r2SCAN meta-GGA run on YPd4Ga8 (I4/mmm, no. 139), Sn on the Ga site (14-fold site), 3.12% Sn finished: density of electronic states g(E) within roughly 0.4 eV on either side of the Fermi level = 0.312 states/eV per atom
DFT (PBEsol) run on Mg2Cd2S3Te (Cmmm, no. 65) finished: density of electronic states g(E) within roughly 0.4 eV on either side of the Fermi level = 0.107 states/eV per atom
r2SCAN meta-GGA run on V12Al3Sn (Pmmm, no. 47), neutral missing vanadium atom (site 1 of 5), 32-atom cell finished: density of electronic states g(E) within roughly 0.4 eV on either side of the Fermi level = 1.161 states/eV per atom
SOGGA run on Sr4Fe3IrSi4 (P-4m2, no. 115), neutral missing Fe atom (site 3 of 3), 24-atom cell finished: density of electronic states g(E) within roughly 0.4 eV on either side of the Fermi level = 0.822 states/eV per atom
BEEF-vdW run on ScGaAl (Pnma) finished: density of electronic states g(E) within roughly 0.4 eV on either side of the Fermi level = 0.560 states/eV per atom
HSE06 hybrid DFT run on 2H-silver nickel oxide (P63/mmc, no. 194), Mg on the Ag site, 1 in 8 finished: density of electronic states g(E) within roughly 0.4 eV on either side of the Fermi level = 0.184 states/eV per atom, spin polarization near the Fermi level = 99.15 %, total spin magnetic moment of the cell = 9 μ_B, largest local magnetic moment (spin contribution) = 1.566 μ_B
HSE12 run on Ti3Se4 (P63/m), Cl substituting for Se (4-fold site), 1 in 16 finished: density of electronic states g(E) within roughly 0.4 eV on either side of the Fermi level = 0.304 states/eV per atom
HSE06 hybrid DFT run on CaMg3Al8 (P3m1), neutral Al vacancy (site 3 of 4), 36-atom cell finished: density of electronic states g(E) within roughly 0.4 eV on either side of the Fermi level = 0.385 states/eV per atom
r2SCAN+rVV10 run on MnNiCu2 (I4/mmm, no. 139) finished: density of electronic states g(E) within roughly 0.4 eV on either side of the Fermi level = 0.416 states/eV per atom, spin polarization near the Fermi level = -20.41 %, largest local magnetic moment (spin contribution) = 3.803 μ_B
AM05 run on SrRhAs (P63/mmc, no. 194), Y on the Sr site, 1 in 8 finished: density of electronic states g(E) within roughly 0.4 eV on either side of the Fermi level = 0.757 states/eV per atom
rVV10 run on PtPdS4 (C2/m, no. 12) finished: density of electronic states g(E) within roughly 0.4 eV on either side of the Fermi level = 0.258 states/eV per atom, polycrystalline shear modulus in the Voigt-Reuss-Hill approximation = 33.85 GPa, isotropic Young's modulus in the Voigt–Reuss–Hill (VRH) scheme = 84.05 GPa, Poisson's ratio (Voigt–Reuss–Hill average) = 0.241
DFT (PBEsol) run on SrPdMnGe2 (I-4m2, no. 119), neutral missing Pd atom, 25-atom cell finished: density of electronic states g(E) within roughly 0.4 eV on either side of the Fermi level = 0.566 states/eV per atom, spin polarization near the Fermi level = 4.57 %, total spin magnetic moment of the cell = 14.61 μ_B, largest local magnetic moment (spin contribution) = 3.107 μ_B
r2SCAN meta-GGA run on La2Ga2Sn (P4/mbm, no. 127), neutral missing Ga atom, 30-atom cell finished: density of electronic states g(E) within roughly 0.4 eV on either side of the Fermi level = 0.582 states/eV per atom
DFT-LDA run on NiBi2O6 (Pnnm, no. 58), neutral Bi self-interstitial, 36-atom cell finished: density of electronic states g(E) within roughly 0.4 eV on either side of the Fermi level = 0.282 states/eV per atom
r2SCAN+SOC run on RuPt2 (I4/mmm, no. 139) finished: density of electronic states g(E) within roughly 0.4 eV on either side of the Fermi level = 1.246 states/eV per atom
DFT-LDA run on Y2ScTe2 (P4/mbm, no. 127) finished: density of electronic states g(E) within roughly 0.4 eV on either side of the Fermi level = 1.009 states/eV per atom